Simulation summary

compound & space group & case & method & remark & result & observed \\
\hline
HfPtSe$_2$Te$_2$ & No. 164 & sulfur atom occupying a tellurium lattice site, 1/8 substitution & r2SCAN+rVV10 & - & unit cell dimension a 3.805 Å; lattice parameter c 12.04 Å; mean dopant–neighbour distance over the 3 closest atoms 2.515 Å; relative variation of the volume per atom -1.045 % & - \\
BiGaO$_3$ & No. 26 & - & DFT-PBEsol & - & formation enthalpy -1.58 eV/atom & - \\
W$_3$Mo$_3$Al$_2$ & No. 155 & neutral vacant molybdenum site, 32 atoms/cell & DFT-PBEsol & - & electronic density of states near the Fermi level (within about 0.4 eV) 0.495 states/eV per atom & - \\
AgAl (100) & No. 129 & 5.7 Å thin film & hybrid DFT (HSE06) & - & electron work function 4.14 eV & - \\
Ni$_2$Zr$_3$Ge$_4$ & No. 12 & - & DFT (r2SCAN) & - & formation enthalpy -0.71 eV/atom & - \\
perovskite KVF$_3$ & - & strontium atom occupying a potassium lattice site, 1/8 substitution & DFT (r2SCAN) & not the ground state & cell spin magnetic moment 24.93 μ_B; largest local spin magnetic moment μ$_{spin}$ 2.464 μ_B & - \\
Mn$_3$Rh$_2$Pt (10$\bar{1}$0) & No. 164 & 11.1 Å thin film & DFT-PBEsol & - & electronic density of states near the Fermi level (within about 0.2 eV) 0.889 states/eV per atom; spin polarization around the Fermi energy 43.31 %; largest local spin magnetic moment μ$_{spin}$ 4.004 μ_B & - \\
A15 Nb3Ge & Pm-3n & Sn substituting for Nb, 1 in 24 & DFT (r2SCAN) & - & electronic density of states near the Fermi level (within about 0.4 eV) 0.798 states/eV per atom & - \\
Pb$_2$HfTiO$_6$ & No. 8 & neutral vacant oxygen site (site 2 of 4), supercell size: 30 atoms, reference: pure elements & MACE-MPA-0 (machine-learned potential) & - & formation energy E$_f$ 5.14 eV & - \\
Y$_2$Ge$_3$N$_4$O$_3$ & No. 113 & - & MACE-MPA-0 (machine-learned potential) & - & wavenumber of the lowest-lying optical phonon at the Brillouin zone centre (negative if imaginary) 61.33 cm⁻¹ & - \\
MgZn$_2$Se$_2$Te (010) & No. 8 & 4.2 Å thin film & hybrid DFT (HSE06) & - & average distance from each atom to its closest neighbor 2.442 Å; z$_{max}$ − z$_{min}$ of the slab's atomic positions 3.019 Å; shortest interatomic distance 2.380 Å & - \\
Ag$_2$FeGeSe$_4$ & No. 6 & - & DFT (r2SCAN) & - & largest local spin magnetic moment μ$_{spin}$ 3.378 μ_B & - \\
CdZn3Se4 & R3m & neutral Zn-on-Cd antisite, 32-atom cell & DFT (r2SCAN) & - & mean radial displacement of the defect's first coordination shell (positive outward) -0.145 Å; largest displacement magnitude among host-lattice atoms 0.194 Å & - \\
MgVRuCo & No. 216 & neutral antisite magnesium on the cobalt sublattice, 32 atoms/cell & hybrid DFT (HSE06) & doubtful: the average over energy may be far from the value at the Fermi level itself, and can even change the other way & electronic density of states near the Fermi level (within about 0.4 eV) 0.199 states/eV per atom & - \\
FeB (001) & No. 62 & 7.9 Å thin film & DFT-PBEsol & - & electron work function 4.84 eV & FeB (Pnma): work function = 3.6 eV \\
B$_4$NP$_2$As (010) & No. 8 & 4.6 Å thin film & TM & - & CBM depth below vacuum 5.63 eV & - \\
Nb$_4$Co$_3$ & No. 191 & - & DFT (r2SCAN) & - & K$_0$ 220 GPa & - \\
Ca$_4$PBr$_5$ (010) & No. 12 & 6.2 Å thin film & hybrid DFT (HSE06) & - & E$_{surf}$ 0.57 J/m2 & - \\
BaAg$_2$SiSe$_2$Te$_2$ (110) & No. 42 & 7.3 Å thin film & PBEsol+SOC & doubtful: it includes the strain energy of another functional's geometry & E$_{surf}$ 0.25 J/m2 & - \\
Hg$_5$ZnS$_3$Se$_3$ & No. 156 & iodine atom occupying a selenium lattice site (site 1 of 3), 1/9 substitution & hybrid DFT (HSE06) & doubtful & ΔE$_{sub}$ 0.40 eV & - \\
WMoSTe$_3$ & No. 11 & - & TPSS & doubtful: it includes the strain energy of another functional's geometry & formation enthalpy -0.30 eV/atom & - \\
HfNi2B2 & I4/mmm & (100) surface, 10.2 Å film & DFT (r2SCAN) & - & average distance from each atom to its closest neighbor 2.041 Å; z$_{max}$ − z$_{min}$ of the slab's atomic positions 8.473 Å; shortest interatomic distance 1.747 Å & - \\
BaAg2GaGe & P4/nmm & neutral Ga vacancy, 30-atom cell, from the pure elements & hybrid DFT (HSE06) & doubtful: it includes the strain energy of another functional's geometry & formation energy E$_f$ 0.76 eV & - \\
Cs$_5$CuAs$_2$ & No. 166 & barium atom occupying a cesium lattice site (14-fold site), 1/20 substitution & hybrid DFT (HSE06) & doubtful & calculated largest spacing between adjacent energy levels near the Fermi level 0.546 eV; calculated E$_{gap}$ (HOMO-LUMO) 0.271 eV & - \\